Computed values

[HSE] ScCr2Ga (Fm-3m): calculated Eg = 1.07 eV
[r2SCAN, averaged at 300 K] InS (indium monosulfide) (C2/m): average hole effective mass = 0.63 m0
[r2SCAN+rVV10] BaAgP (P6₃/mmc): wavenumber of the lowest optical phonon at the Γ point = 72 cm^-1, highest zone-centre vibrational frequency including the LO shift = 261 cm^-1, mean wavenumber of the polar vibrational modes = 135 cm^-1
[r2SCAN, from the optical spectrum] ScMgPt₂ (P4/mmm): free-carrier plasma frequency ωp = 5.76 eV
[G0W0@r2SCAN] Li₂CN₂ (lithium carbodiimide) (I4/mmm), start: r²SCAN: smallest direct energy gap from single-shot GW with r²SCAN orbitals and eigenvalues = 6.37 eV, minimum direct gap minus fundamental gap from G0W0 on top of r2SCAN = 0.00 eV
[r²SCAN] Ti₂SeS (P6̄m2): mean atomic volume = 15.9 Å3/atom
[r2SCAN+rVV10] RbNaZnTe2 (C2/m): wavenumber of the lowest optical phonon at the Γ point = 30 cm^-1, highest zone-centre vibrational frequency including the LO shift = 238 cm^-1
[r2SCAN+rVV10] Li₅Cd₃ (P6₃/mcm): magnetic moment = 0.00 μ_B/atom
[r²SCAN] Ba₂ZnAs₂ (Ibam): calculated Kane energy EP of the lowest direct interband transition = 0.99 eV, calculated offset of the absorption edge above Eg = 0.20 eV
[r²SCAN] LiCrS₂ (P3̄m1): largest local moment = 2.69 μB, spontaneous magnetization = 0.00 T [observed: ordered moment 2.26 μB (for Cr, powder neutron diffraction)]
[GGA-PBEsol] SrIn (Pm3̄m), wavelength: 532, thickness: 10: minimum plasma energy over polarizations = 5.41 eV, reflectance at 532 nm = 68 %, localised surface plasmon Q factor (−ε1/ε2) for 532 nm light = 0.88, L* = 85, a* (redness/greenness) = -3, b* = 0.00
[r²SCAN] Sr₂CuNS (P4/mmm): theoretical density = 4.65 g/cc, energy above the convex hull of competing phases = 119 meV atom⁻¹, cohesive energy = 4.24 eV/atom
[GGA-PBE] YMgAu2 (Fm-3m): magnetic moment = 0.00 μ_B/atom
[HSE] TlIn(BO₃)₂ (R3̄): magnetic moment = 0.00 μ_B/atom
[r²SCAN] Ba₂CaHg (P4/mmm): calculated Eg = 0.00 eV
[r2SCAN+rVV10] NaMgSb (P4/nmm): theoretical density = 3.46 g/cc, energy above the convex hull of competing phases = -121 meV atom⁻¹, cohesive energy = 2.56 eV/atom